First-principles data

Ag2ZnGa (Pmm2) by r2SCAN+rVV10 => shear modulus 29 GPa, Young's modulus 80 GPa
α-ZrCr₂ by GGA-PBEsol => shear modulus 56 GPa, Young's modulus 154 GPa
Rh₂MoO₆ (P4₂/mnm) by r2SCAN+U => shear modulus 101 GPa, Young's modulus 269 GPa
Ti₅B₄C₃ (P3̄m1) by r²SCAN => shear modulus 229 GPa, Young's modulus 530 GPa
AgZn₂GaO₄ (I4̄2m) by r²SCAN => shear modulus 28 GPa, Young's modulus 78 GPa
GaAl₃O₆ (R3) by r²SCAN => shear modulus 146 GPa, Young's modulus 367 GPa
Tl₂Ta₂SiBAsO₁₂ (P2₁2₁2₁) by r²SCAN => shear modulus 63 GPa, Young's modulus 161 GPa
Li₂CrO₃ (C2/c) by r2SCAN+U => shear modulus 48 GPa, Young's modulus 122 GPa
Sr₃SiO (Pnma) by r²SCAN => shear modulus 36 GPa, Young's modulus 87 GPa
Ta₃Co₂₀B₆ (Fm3̄m) by r²SCAN => shear modulus 126 GPa, Young's modulus 327 GPa
K2Cu3S2Br (R-3m) by r2SCAN+rVV10 => shear modulus 12 GPa, Young's modulus 29 GPa
Ti4In2B2C (R-3m) by r²SCAN => shear modulus 117 GPa, Young's modulus 278 GPa
ThOs₄As₁₀P₂ (C2/m) by GGA-PBEsol => shear modulus 103 GPa, Young's modulus 254 GPa
tetragonal Zr₂Fe by r²SCAN => shear modulus 18 GPa, Young's modulus 52 GPa
MgInSe₂ (P4/mmm) by r²SCAN => shear modulus 28 GPa, Young's modulus 73 GPa
TaWN2 (P63/mmc) by r²SCAN => shear modulus 266 GPa, Young's modulus 647 GPa
Cs₂AgTaTe₄ (Fddd) by r2SCAN+rVV10 => shear modulus 5.1 GPa, Young's modulus 13.7 GPa
CrTiNbO₆ (P4̄2₁m) by r²SCAN => shear modulus 110 GPa, Young's modulus 282 GPa
CrB-type NiB by r²SCAN => shear modulus 121 GPa, Young's modulus 317 GPa
GaAl₂C (P3m1) by r²SCAN => shear modulus 66 GPa, Young's modulus 166 GPa
rock-salt CsH (Fm3̄m) by r²SCAN => shear modulus 7 GPa, Young's modulus 16 GPa
Cu₃TaTe₄ (P4̄3m) by r2SCAN+rVV10 => shear modulus 25 GPa, Young's modulus 61 GPa
Hf₂Nb (P3̄m1) by r²SCAN => shear modulus 35 GPa, Young's modulus 96 GPa
SiSe4 (P-4) by r2SCAN+rVV10 => shear modulus 16 GPa, Young's modulus 38 GPa